According to Boltzmann equation in PET-MAD, on a structure that the potential relaxed and DFT didn't, with Zn's mass set to 24.3, zinc sulfide (ZnS) in F-43m, cubic (temperature: 300, mass of: Zn, mass: 24.3) has a coherence fraction κC/κL at 300 K (MLIP, BTE, one element's mass changed) of 1.00 %, a relative contribution of four-phonon processes to the scattering of heat-carrying modes at 300 K, from the Boltzmann transport equation with a machine-learned potential and one element's atomic mass modified of 14.0 %, a Λ50 at 300 K (phonon BTE, MLIP, mass of one element changed) of 109.2 nm, an a-axis lattice thermal conductivity at 300 K (BTE, machine-learned potential, atomic mass of one element modified) of 45.99 W/m-K, a b-axis lattice thermal conductivity κ_lat at 300 K with mass substitution on one element (machine-learned interatomic potential, phonon BTE) of 45.99 W/m-K and a c-axis κL at 300 K (MLIP, phonon BTE, one element's mass modified) of 45.99 W/m-K.
According to Boltzmann equation in PET-MAD, on a structure that the potential relaxed and DFT didn't, with Mo's mass set to 127.6, In2MoO6 in P42/mnm (temperature: 300, mass of: Mo, mass: 127.6) has a coherence fraction κC/κL at 300 K (MLIP, BTE, one element's mass changed) of 8.08 %, a relative contribution of four-phonon processes to the scattering of heat-carrying modes at 300 K, from the Boltzmann transport equation with a machine-learned potential and one element's atomic mass modified of 7.1 %, a Λ50 at 300 K (phonon BTE, MLIP, mass of one element changed) of 20.4 nm, an a-axis lattice thermal conductivity at 300 K (BTE, machine-learned potential, atomic mass of one element modified) of 9.06 W/m-K, a b-axis lattice thermal conductivity κ_lat at 300 K with mass substitution on one element (machine-learned interatomic potential, phonon BTE) of 9.06 W/m-K and a c-axis κL at 300 K (MLIP, phonon BTE, one element's mass modified) of 7.65 W/m-K.
At the Boltzmann equation in PET-MAD, on a structure that the potential relaxed and DFT didn't, with Mg's mass set to 50.9 level, magnesium orthotitanate (Mg2TiO4) in Fd-3m, cubic (temperature: 300, mass of: Mg, mass: 50.9) shows a coherence fraction κC/κL at 300 K (MLIP, BTE, one element's mass changed) of 2.90 %, a relative contribution of four-phonon processes to the scattering of heat-carrying modes at 300 K, from the Boltzmann transport equation with a machine-learned potential and one element's atomic mass modified of 3.2 %, a Λ50 at 300 K (phonon BTE, MLIP, mass of one element changed) of 84.0 nm, an a-axis lattice thermal conductivity at 300 K (BTE, machine-learned potential, atomic mass of one element modified) of 21.61 W/m-K, a b-axis lattice thermal conductivity κ_lat at 300 K with mass substitution on one element (machine-learned interatomic potential, phonon BTE) of 21.61 W/m-K and a c-axis κL at 300 K (MLIP, phonon BTE, one element's mass modified) of 21.61 W/m-K.
At the Boltzmann equation in PET-MAD, on a structure that the potential relaxed and DFT didn't, with Cu's mass set to 107.9 level, In3CuSb2Te2 in P-4m2, tetragonal (temperature: 300, mass of: Cu, mass: 107.9) shows a coherence fraction κC/κL at 300 K (MLIP, BTE, one element's mass changed) of 1.23 %, a relative contribution of four-phonon processes to the scattering of heat-carrying modes at 300 K, from the Boltzmann transport equation with a machine-learned potential and one element's atomic mass modified of 13.5 %, a Λ50 at 300 K (phonon BTE, MLIP, mass of one element changed) of 156.1 nm, an a-axis lattice thermal conductivity at 300 K (BTE, machine-learned potential, atomic mass of one element modified) of 7.04 W/m-K, a b-axis lattice thermal conductivity κ_lat at 300 K with mass substitution on one element (machine-learned interatomic potential, phonon BTE) of 7.04 W/m-K and a c-axis κL at 300 K (MLIP, phonon BTE, one element's mass modified) of 6.22 W/m-K.